{"compound": "In2Ga2PSb3", "space_group": "R3m", "method": "PET-OMAD-S (machine-learned potential)", "formation energy [eV/atom]": -0.1}
{"compound": "copper mercury aluminum sulfide Cu₂HgAl₂S₅", "space_group": "Cc", "method": "GGA-PBEsol", "formation energy [eV/atom]": -0.7}
{"compound": "L12 GePt₃", "method": "MS-B86bl", "formation energy [eV/atom]": -0.3}
{"compound": "AlGa₂In₃P₃Sb₃", "space_group": "P31m", "method": "PET-MAD-S 1.6 (machine-learned potential)", "formation energy [eV/atom]": -0.3}
{"compound": "intermetallic Sr₄AgAu₂Bi", "space_group": "R-3m", "method": "PET-OMat-S (machine-learned potential)", "formation energy [eV/atom]": -0.7}
{"compound": "niobium zirconium carbide Nb₄ZrC₃", "space_group": "P6₃/mmc", "method": "r²SCAN", "formation energy [eV/atom]": -0.6}
{"compound": "InN₂STi₄", "space_group": "P-6m2", "method": "HSE", "formation energy [eV/atom]": -1.4}
{"compound": "zirconium niobium nickel silicide Zr₂NbNi₄Si₄", "space_group": "Imm2", "method": "r²SCAN", "formation energy [eV/atom]": -0.8}
{"compound": "BaPdSn2", "space_group": "Cmcm", "method": "r2SCAN+SOC", "remark": "doubtful: it includes the strain energy of another functional's geometry", "formation energy [eV/atom]": -0.8}
{"compound": "vanadium tin telluride VSn₄Te₁₀", "space_group": "P-3m1", "method": "DFT-LDA", "remark": "doubtful: it includes the strain energy of another functional's geometry", "formation energy [eV/atom]": -0.1}
{"compound": "intermetallic Ti₅Mo₄Ir", "space_group": "P4/mmm", "method": "AM05", "remark": "doubtful: it includes the strain energy of another functional's geometry", "formation energy [eV/atom]": -0.2}
{"compound": "ruthenium nickel germanide RuNi₂Ge₄", "space_group": "R-3m", "method": "GAM", "formation energy [eV/atom]": 0.0}
{"compound": "KSbSe₂", "space_group": "P4/mbm", "method": "LAK", "formation energy [eV/atom]": -0.5}
{"compound": "magnesium platinum boride Mg₂Pt₄B", "space_group": "Cmmm", "method": "MS-PBEl", "remark": "doubtful: it includes the strain energy of another functional's geometry", "formation energy [eV/atom]": -0.6}
{"compound": "AlGaIn6N6As2", "space_group": "Cm", "method": "SevenNet-0 (machine-learned potential)", "formation energy [eV/atom]": 0.0}
{"compound": "intermetallic SrCd₅Bi₄", "space_group": "P-3m1", "method": "SevenNet-l3i5 (machine-learned potential)", "formation energy [eV/atom]": -0.2}
{"compound": "AsIn₃PSb", "space_group": "P3m1", "method": "r²SCAN", "formation energy [eV/atom]": -0.3}
{"compound": "C₃SiSn", "space_group": "R3m", "method": "rev-vdW-DF2", "formation energy [eV/atom]": 0.9}
{"compound": "GeIr₄Si", "space_group": "Pmn2₁", "method": "GGA-PBEsol", "formation energy [eV/atom]": -0.3}
{"compound": "intermetallic HfCo₆Sn", "space_group": "P4/mmm", "method": "r²SCAN", "remark": "doubtful", "formation energy [eV/atom]": 0.0}
{"compound": "cesium silver copper telluride Cs₂AgCuTe₂", "space_group": "P-6m2", "method": "r²SCAN", "formation energy [eV/atom]": -0.7}
{"compound": "Pd9AuSn2", "space_group": "P4/mmm", "method": "r²SCAN", "formation energy [eV/atom]": -0.3}
{"compound": "VPtS2Se2", "space_group": "Pm", "method": "OFR2", "remark": "doubtful: it includes the strain energy of another functional's geometry", "formation energy [eV/atom]": -0.6}
{"compound": "strontium lithium zinc antimonide Sr₃Li₂Zn₂Sb₄", "space_group": "P-3m1", "method": "HSE", "remark": "doubtful: it includes the strain energy of another functional's geometry", "formation energy [eV/atom]": -0.8}
{"compound": "zirconium chromium indium carbide Zr₃CrIn₂C₂", "space_group": "P3m1", "method": "WC", "remark": "doubtful: it includes the strain energy of another functional's geometry", "formation energy [eV/atom]": -0.6}
{"compound": "Zr2NbMoS8", "space_group": "Imm2", "method": "HSE06+D3(BJ)", "formation energy [eV/atom]": -1.3}
{"compound": "sodium copper lanthanum antimonide NaCu₂LaSb₂", "space_group": "P-3m1", "method": "PBEsol+D3(BJ)", "remark": "doubtful: it includes the strain energy of another functional's geometry", "formation energy [eV/atom]": -0.5}
{"compound": "Sr2CuWO6", "space_group": "I4/m", "method": "DFT-LDA", "remark": "doubtful: it includes the strain energy of another functional's geometry", "formation energy [eV/atom]": -2.6}
{"compound": "CGe₉", "space_group": "I-4", "method": "HSE", "formation energy [eV/atom]": 0.2}
{"compound": "La2Rh", "space_group": "R-3m", "method": "RPA@r2SCAN", "remark": "doubtful: it includes the strain energy of another functional's geometry", "formation energy [eV/atom]": -0.4}
{"compound": "As₄Be₂GeSi", "space_group": "Ama2", "method": "GGA-PBEsol", "formation energy [eV/atom]": -0.2}
{"compound": "As₂BiLa₄Te", "space_group": "P-1", "method": "GGA-PBEsol", "formation energy [eV/atom]": -1.4}